Calculated properties

According to transition-state theory on rev-vdW-DF2//r²SCAN+rVV10, the reaction SiH4(g) + Cl* → H* + SiH3Cl(g) (exchange with a surface group; the two bonds swap partners) at a surface Si atom on Cl/Si(001)-(2×1) with ε∥ = +3.0% (cell cross-section 2.51 nm² parallel to the surface) (remark: not checked against measurements) has a log10(rate/s⁻¹) per free site from the gas at 1 Torr, 400 °C of -7.0, a log10(rate/s⁻¹) per free site from the gas at 1 Torr, 600 °C of -4.6, a log10(rate/s⁻¹) per free site from the gas at 1 Torr, 800 °C of -3.1 and a log10(rate/s⁻¹) per free site from the gas at 1 Torr, 1000 °C of -2.0.
At the transition-state theory on HSE06-D3(BJ)//r²SCAN+rVV10 level, the etch step (*O)2Si(CH3)2 + H2O(g) → (*O)Si(CH3)2(OH) + *OH (H2O breaking the Si-O back bond) on a-SiO$_2$ (4.1 Si-CH$_3$/nm²) (at the silicon atom that originally has 1.64 and 1.65 Å Si-O bonds and 1.84 and 1.85 Å Si-C bonds, losing the 1.64 Å bond, 1.45 nm² per cell) (remark: r2SCAN+rVV10 missed its lab check on barriers; a higher saddle may lie on the way; may include the release of crowding strain; one patch of a glass that a learned potential made; one site of one small amorphous model) shows a log10(r/s⁻¹) for barrier crossing per vacant site from the gas at 1 Torr and 25 °C of -17.9, a log10(r/s⁻¹) for barrier crossing per vacant site from the gas at 1 Torr and 250 °C of -9.3, a log10(r/s⁻¹) for barrier crossing per vacant site from the gas at 1 Torr and 600 °C of -4.6, a log10(k/s⁻¹) for barrier crossing from the adsorbed state at 25 °C of -14.4, a log10(k/s⁻¹) for barrier crossing from the adsorbed state at 250 °C of -3.3 and a log10(k/s⁻¹) for barrier crossing from the adsorbed state at 600 °C of 2.6.